| crystal | space group | case | theory | remark | result |
|---|---|---|---|---|---|
| hexagonal yttrium oxide | P-3m1, #164 | -3% strain along the [11-20] axis, no transverse cell relaxation | DFT (r2SCAN) | - | m<sub>e</sub>* 0.80 m0 |
| Ni<sub>4</sub>IrCu<sub>2</sub> | C2/m, #12 | - | DFT-PBEsol | - | lowest optical phonon frequency at Γ (imaginary shown as negative) 111.2 cm^-1 |
| GeSiC | I-4m2, #119 | - | GFN1-xTB (tight binding) | - | volume 15.0 Å3/atom |
| Sr<sub>2</sub>AgO<sub>2</sub>I | R-3m, #166 | in the unit cell of Sr<sub>2</sub>AgO<sub>2</sub>Br | hybrid DFT (HSE06) | - | m<sub>e</sub>* 0.81 m0 |
| NiAg<sub>4</sub>Al<sub>5</sub> | P3m1, #156 | -2% (0001) biaxial strain | DFT (r2SCAN) | - | computed band gap E<sub>g</sub> 0.00 eV |
| RuMn3Ag2 | Pm | - | PET-OMat-S (machine-learned potential) | doubtful | volume 15.5 Å3/atom |
| SiGe<sub>5</sub> | P2<sub>1</sub>/m, #11 | - | MACE-MPA-0 (machine-learned potential) | - | G<sub>VRH</sub> 43.66 GPa; Young's modulus E in the Hill approximation 109.9 GPa; ν (Hill average) 0.259; Vickers hardness predicted by an empirical model 6.592 GPa; longitudinal wave velocity of the polycrystalline aggregate 5.311 km s⁻¹; isotropic aggregate V<sub>S</sub> 3.029 km s⁻¹ |
| wurtzite-derived Zn<sub>2</sub>PN<sub>3</sub> | - | +2.4% strain along the [100] axis, no transverse cell relaxation | hybrid DFT (HSE06) | - | mean distance to the closest neighbouring atom 1.766 Å; shortest P–neighbor distance in the first coordination shell 1.617 Å; longest center-to-vertex distance in the P coordination polyhedron 1.716 Å |
| ordered Si<sub>0.125</sub>Ge<sub>0.875</sub> | P-4m2, #115 | -1.5% axial strain in the [001] direction | Tersoff (force field) | - | volume 22.1 Å3/atom |
| W2Ru5Ni | Amm2 | - | PET-MAD-S 1.6 (machine-learned potential) | - | volume 13.6 Å3/atom |
| Y<sub>8</sub>Pd | P-62m, #189 | -2.4% (0001) biaxial strain | MACE-MPA-0 (machine-learned potential) | - | volume 29.4 Å3/atom |
| Ba<sub>3</sub>MgTa<sub>2</sub>Se<sub>9</sub> | P-3m1, #164 | - | DFT-PBEsol | - | volume 26.4 Å3/atom |
| Ba<sub>3</sub>Cd<sub>4</sub>Ge<sub>2</sub> | C2/m, #12 | in the unit cell of Ba<sub>3</sub>Zn<sub>4</sub>Ge<sub>2</sub> | DFT-PBEsol | - | DOS within ~0.2 eV of E<sub>F</sub> 0.590 states/eV per atom |
| CsBrF6 | R-3m | +3% uniaxial strain along [0001] | vdW-DF3-opt1 | - | computed minimum direct band gap 4.143 eV |
| tantalum(V) nitride (Ta<sub>3</sub>N<sub>5</sub>) | Cmcm, #63 | -0.5% (100) biaxial strain | DFT-PBEsol | - | m<sub>e</sub>* 0.38 m0 |
| ScSnF<sub>5</sub> | Immm, #71 | - | hybrid DFT (HSE06) | doubtful: it includes the strain energy of another functional's geometry | E<sub>form</sub> -3.32 eV atom⁻¹ |